Computed values

| Formula | Case | Method | Remark | Result |
|---|---|---|---|---|
| fully passivated Ge(100)-2×1 with one OH on each dimer atom along one side of the row and one H on each along the other | band of the Ge-O stretch of OH bonded to Ge (2 modes per cell) at the reacting site before the step O-H* + HfCl4 → O-HfCl3* + HCl, 1.3 nm² cell | DFT (PBEsol) | not checked against measurements | IR intensity per cell with the field normal to the surface 56 km/mol |
| α-cristobalite SiO2(101) with 4.9 single silanols per nm² | band of the umbrella of CH3 bonded to N (4 modes per cell) at the reacting site after the step O-H* + HfCp(NMe2)3 → O-Hf(C5H5)(NMe2)2* + HNMe2, 1.6 nm² cell | DFT (PBEsol) | not checked against measurements; the product may have lower forms; rough, from few k-points | absolute IR intensity A per cell (E ∥ surface, both directions summed) 12 km/mol |
| Si$_3$N$_4$(0001) (β phase, clean surface) | band of the antisymmetric Si-N stretch of N bonded to Hf and two Si (3 modes per cell) at the reacting site after the step HfCl4 → HfCl3* + Cl*, 1.5 nm² cell | DFT (PBEsol) | not checked against measurements; the product may have lower forms; rough, from few k-points | absolute IR intensity A per cell (E ∥ surface, both directions summed) 2700 km/mol |
| otherwise H-covered Si(111) | band of the antisymmetric Ge-H stretch of GeH3 bonded to Si (2 modes per cell) at the reacting site after the step GeH4(g) → GeH3* + H* (at two neighbouring top atoms (bare Si and bare Si)), 1.2 nm² cell | rev-vdW-DF2 | not checked against measurements; the product may have lower forms | IR intensity per cell with the field normal to the surface 3.0 km/mol |
| hydroxylated m-HfO$_2$($\bar{1}$11) (2.3 terminal OH and 2.3 μ-OH per nm²) | band of the bend of OH bonded to two Hf (the higher in wavenumber of 2 such; 2 modes per cell) at the reacting site before the step O-H* + HfCl4 → O-HfCl3* + HCl, 1.3 nm² cell | rev-vdW-DF2 | not checked against measurements | IR intensity per cell with the field normal to the surface 1.4 km/mol |
| (0001)-oriented α-Al$_2$O$_3$ with a bare surface | band of the C-H stretch of CH3 bonded to N (the highest in wavenumber of 3 such; one mode per cell) at the reacting site after the step SiMe3(NMe2) → SiMe3* + NMe2*, 1.4 nm² cell | DFT (PBEsol) | not checked against measurements; the product may have lower forms; rough, from few k-points | absolute IR intensity A per cell (E ∥ surface, both directions summed) 13 km/mol |